DFT results

[DFT-r2SCAN] Ba2Pt6GeAs (R-3m): nearest neighbours (Pt–As) = 2.45 Å, nearest neighbours (Pt–Ge) = 2.50 Å, nearest neighbours (Ba–Pt) = 3.30 Å
[r2SCAN+rVV10] Al5CuTe8 (F-43m): nearest neighbours (Cu–Te) = 2.57 Å, nearest neighbours (Al–Te) = 2.65 Å
[r2SCAN+rVV10] Ti4InTe8 (R-3m): nearest neighbours (Ti–Te) = 2.77 Å, nearest neighbours (In–Te) = 3.07 Å
[DFT-r2SCAN] HfZrTiPd4As4 (Pm): nearest neighbours (Pd–As) = 2.44 Å, nearest neighbours (Hf–As) = 2.64 Å, nearest neighbours (Ti–As) = 2.67 Å, nearest neighbours (Zr–As) = 2.73 Å
[r2SCAN+rVV10] cadmium selenide (CdSe) (I4/m): nearest neighbours (Cd–Se) = 2.59 Å
[DFT-r2SCAN] CuLa4 (I4/m): nearest neighbours (La–Cu) = 3.13 Å
[r2SCAN+rVV10] LiRb2BP2 (C2/m): nearest neighbours (B–P) = 1.77 Å, nearest neighbours (Li–P) = 2.64 Å, nearest neighbours (Rb–B) = 3.16 Å
[r2SCAN+rVV10] NpBiK2S4 (P2/m): nearest neighbours (Np–S) = 2.83 Å, nearest neighbours (Bi–S) = 2.85 Å, nearest neighbours (K–S) = 3.17 Å
[DFT-r2SCAN] Y3Ga3Al2 (Cmcm): nearest neighbours (Ga–Al) = 2.58 Å, nearest neighbours (Y–Ga) = 3.03 Å
[DFT-r2SCAN] Ca6NiAg2 (P21/c): nearest neighbours (Ca–Ni) = 2.73 Å, nearest neighbours (Ca–Ag) = 3.08 Å
[DFT-r2SCAN] SnHgCa (P63mc): nearest neighbours (Hg–Sn) = 2.90 Å, nearest neighbours (Ca–Hg) = 3.14 Å
[r2SCAN+U] NiNaP3O9 (R3): nearest neighbours (P–O) = 1.49 Å, nearest neighbours (Ni–O) = 2.06 Å, nearest neighbours (Na–O) = 2.50 Å
[r2SCAN+U] GaCoCu2O4 (P-3m1): nearest neighbours (Cu–O) = 1.83 Å, nearest neighbours (Co–O) = 1.93 Å, nearest neighbours (Ga–O) = 1.97 Å
[DFT-r2SCAN] TlAu2Li5 (I4/mmm): nearest neighbours (Li–Au) = 2.65 Å, nearest neighbours (Li–Li) = 2.97 Å, nearest neighbours (Li–Tl) = 2.97 Å
[DFT-r2SCAN] Pt2IrCr (P4mm): nearest neighbours (Cr–Ir) = 2.63 Å, nearest neighbours (Cr–Pt) = 2.68 Å, nearest neighbours (Pt–Pt) = 2.72 Å
[DFT-r2SCAN] La2Ir3AgSb4 (P-4m2): nearest neighbours (Ir–Sb) = 2.60 Å, nearest neighbours (Ag–Sb) = 2.73 Å, nearest neighbours (La–Sb) = 3.49 Å